- amorphous HfO2 with 6.7 OH/nm², reaction O-[C6H11]* + MoCl5 → O-MoCl4* + [C6H11]Cl at a full inhibitor layer of 3-hexyne (bound by hexyne + H* → C6H11*; 2.5 per nm²), 1.19 nm² cell, gas at 10 Pa: transition-state theory on rev-vdW-DF2//r²SCAN+rVV10 (remark: not checked against measurements; an unconfirmed saddle; one patch of a glass that a learned potential made; the adsorbed precursor is ionized, so this holds only at about one per cell; the separated products may be too high; with estimated vibrations) log10 of net reaction events per site per second at 250 °C, disregarding competing reactions -7.6, log10 of net reaction events per site per second at 400 °C, disregarding competing reactions -6.1, log10 of net reaction events per site per second at 550 °C, disregarding competing reactions -5.1
- wurtzite-structure AlN with 33.3% of its cation sites occupied by Lu, stress-free, one quasi-random Al32Lu16N48 cell, uniform polarization reversal through the layered hexagonal structure: HSE06 on r²SCAN+rVV10 geometries (remark: not checked against measurements) polarization switching barrier 171.9 meV per formula unit
- adsorbed HCHO on the silicon-terminated (210) surface of HfSi (indexed with b < c < a): rev-vdW-DF2 (remark: this method missed its lab check) adsorption energy E_ads (negative = bound) -1.90 eV, formation energy taking CH4(g), H2O(g) and H2(g) as reference states 0.43 eV
- Si0.5Ge0.5(100)-(2×1), with one H on each dimer atom, after replacing 4.9 H per nm² by I, removal of one surface atom as SiI(g), 1.23 nm² cell: r²SCAN+rVV10 (remark: not checked against measurements; an upper bound; one random arrangement of the alloy) E_rem, lowest value among the sites found, any ligands sourced from the surface 5.45 eV
- cubic diamond (C), point defect H_i, charge +1, C1 but nearly C2 symmetry, local vibrational mode: the 2nd highest of 2: HSE06 at r²SCAN's lattice harmonic frequency calculated in the 96-atom host supercell with one k-point 1989 1/cm
- non-crystalline In-Zn oxide of metal composition In:Zn = 1:3, In atom (bonded to 5 O; 4.00 Å from the defect) at an O vacancy holding one H (charge +1; as H on metal; the missing O was bonded to 1 In and 3 Zn; nearest metals Zn at 1.9 Å, Zn at 2.0 Å, In at 2.3 Å, Zn at 2.4 Å and Zn at 3.1 Å): r2SCAN (remark: not checked against measurements; a learned potential made the glass; without the cell's charged background, about 0.2 eV higher per unit of positive charge; with the core hole its sign may differ) initial-state indium 1s core-electron binding energy minus its mean value in the film without defects 0.04 eV, initial-state In 1s core-level binding energy shift relative to the same atom in the defect-free structure 0.10 eV
- an O vacancy near the interface of amorphous SiO2 on amorphous InGaZnO4, 3.1 Å into the amorphous InGaZnO4 from interface 2: r2SCAN (remark: one site in one model; the glass itself may hold the carrier; a lower structure may be missing; the same calculation in HSE06 missed its lab check) E(+2/0) − EV, with EV of amorphous InGaZnO4 1.46 eV
- one Ir adatom on unsupported graphene with a tri-vacancy: RPBE on r²SCAN+rVV10 geometries (remark: the same calculation in r2SCAN+rVV10 missed its lab check) adsorption energy at the most stable site, relative to the isolated atom (positive = bound) 8.31 eV, most favorable site energy, adatom on the perfect sheet as reference -7.66 eV
- gas-phase reaction TeH(OEt) → Te + EtOH: ωB97M(2)//PBE0-D3(BJ) (remark: not checked against measurements; the products need a change of spin) enthalpy of activation, ΔH‡, at T = 298 K for one step 156.5 kJ mol⁻¹
- β-Ga2O3 (C2/m), vacancy of O, charge +1, spin 1/2, on the O site with 3 Ga at a mean 1.91 Å, about Cs symmetry, nucleus: O with 3 Ga at 1.83 to 1.96 Å, 3.23 Å from the atom with the most spin, mean of 2 alike: HSE06 (remark: this charge is never the stable one) a_iso(¹⁷O) -12.4 MHz, ¹⁷O dipolar hyperfine coupling T (A∥ = a_iso + 2T) -1.87 MHz, ¹⁷O nuclear quadrupole coupling e²Qq/h 4.83 MHz, electric field gradient asymmetry parameter 0.45, atomic spin population (Voronoi partitioning) 0.022 electrons, l = 0 projected spin population in the atom's PAW sphere 0.001 electrons
- reduced-density amorphous InGaZnO4 (ρ = 5.24 g cm⁻³), O atom (bonded to 2 In and 2 Zn; 3.98 Å from the defect) at an O vacancy (charge 0; the missing O was bonded to 1 In, 2 Ga and 1 Zn; nearest metals Zn at 1.7 Å, Ga at 1.8 Å, Ga at 1.9 Å, In at 2.5 Å and Zn at 3.7 Å): HSE06 on r²SCAN geometries (remark: such values missed their lab check; a learned potential made the glass) ¹⁷O quadrupole coupling constant (C_Q) 2.75 MHz
- InAs (F-43m, #216), decohesion between adjacent (110) planes, cut between atomic planes 2.16 Å apart, with In and As outermost on both sides: r2SCAN surface broken bond density Db 7.6 per nm², longitudinal elastic constant normal to the plane 102 GPa